PBEsol run on Si5C3 (R3m), pressure: 2 GPa finished: lattice constant a = 2.714 Å, lattice constant c = 42.43 Å, density = 3.247 g/cm³, mean distance to the nearest neighbour = 1.880 Å
PBEsol run on Ge2Si (P3m1), +1% axial strain in the [11-20] direction finished: energy relative to the unstrained cell = 0.894 meV/atom, uniaxial stress, positive in tension = 1.300 GPa